Computed values

NbSbO4 (space group Pnna)
functional: DFT (r2SCAN)
energy offset between the first and second valence bands: 0.00 eV

P3N3Cl3F3 (space group Cmc21)
functional: r2SCAN+rVV10 shifted to the HSE06 gap
direct absorption onset at α = 1 μm⁻¹: 7.25 eV
calculated E_onset − E_g: 0.31 eV
direct absorption onset at α = 10 μm⁻¹: 7.77 eV
α_dir(589 nm): 0.00 per μm
ideal solar conversion efficiency of a 0.5 micron thick PV cell without phonon-assisted absorption: 0.0 %